Calculated properties

[r2SCAN+rVV10] Ru(0001)-(2×2)-O (0.25 ML, hcp sites), MoO2Cl2 adsorbed on a full inhibitor layer of aniline (bound by aniline → C6H6N* + ½ H2; 4.0 per nm²), less one molecule per cell,, slab cell with a surface area of 1.76 nm²: nearest-neighbour distance from the molecule's Mo to surface Ru = 2.69 Å, nearest-neighbour distance from the molecule's Mo to surface O = 2.07 Å, Δz of the precursor's Mo from the undisturbed layer's top heavy atom, positive above it = -3.3 Å, Bader net charge of the adsorbate = -0.83 e